Crystal & Case & Functional & Remark & Quadrupole coupling C_Q of ⁷¹Ga [MHz] \\
\hline
amorphous InGaZnO$_{4}$ cooled from the melt at 3 K/ps & Ga atom (bonded to 4 O; 3.61 Å from the defect) at an O vacancy (charge +2; the missing O was bonded to 3 In; nearest metals In at 1.9 Å, In at 2.3 Å, In at 2.3 Å, Ga at 3.0 Å and Ga at 3.5 Å) & HSE06 on r2SCAN geometries & such values missed their lab check; a learned potential made the glass & -23.9 \\